[r2SCAN+U] trigonal CrTmTeO6 [P-31c]: mean onsite force constant of the thulium atoms = 193 N/m, mean onsite force constant of the chromium atoms = 406 N/m, mean onsite force constant of the tellurium atoms = 756 N/m, mean onsite force constant of the oxygen atoms = 242 N/m
[r2SCAN+rVV10] V2P4S13 [P-1]: mean onsite force constant of the vanadium atoms = 178 N/m, mean onsite force constant of the phosphorus atoms = 363 N/m, mean onsite force constant of the sulfur atoms = 165 N/m
[r2SCAN meta-GGA] orthorhombic tungsten iron boride WFeB [Pnma]: mean onsite force constant of the tungsten atoms = 274 N/m, mean onsite force constant of the iron atoms = 254 N/m, mean onsite force constant of the boron atoms = 183 N/m
[r2SCAN+U] Ag2NiMnO4 [P2/m]: mean onsite force constant of the silver atoms = 143 N/m, mean onsite force constant of the nickel atoms = 226 N/m, mean onsite force constant of the manganese atoms = 412 N/m, mean onsite force constant of the oxygen atoms = 217 N/m
[r2SCAN meta-GGA] orthorhombic sodium copper arsenide Na2CuAs [Cmcm]: mean onsite force constant of the sodium atoms = 32 N/m, mean onsite force constant of the copper atoms = 92 N/m, mean onsite force constant of the arsenic atoms = 114 N/m
[r2SCAN+U] MgNi2TeO6 [P21/c]: mean onsite force constant of the magnesium atoms = 156 N/m, mean onsite force constant of the nickel atoms = 176 N/m, mean onsite force constant of the tellurium atoms = 745 N/m, mean onsite force constant of the oxygen atoms = 237 N/m
[r2SCAN meta-GGA] trigonal AlAsO4 (aluminum arsenate) [P3121]: mean onsite force constant of the aluminum atoms = 446 N/m, mean onsite force constant of the arsenic atoms = 863 N/m, mean onsite force constant of the oxygen atoms = 333 N/m
[r2SCAN meta-GGA] rhombohedral zinc platinum fluoride ZnPtF6 [R-3]: mean onsite force constant of the zinc atoms = 164 N/m, mean onsite force constant of the platinum atoms = 832 N/m, mean onsite force constant of the fluorine atoms = 162 N/m